{"formula": "Mg at the Σ7 [0001] symmetric tilt grain boundary with (21-30) boundary plane in hcp Ru", "case": "taking the place of ruthenium atoms, 3.28 solute atoms per square nanometre", "xc": "r²SCAN", "nearest-neighbor Mg-Ru distance (shortest) [Å]": 2.74, "Bader charge q_B of the Mg impurity [e]": 1.61, "change in grain boundary normal expansion with respect to the clean boundary [Å]": 0.12}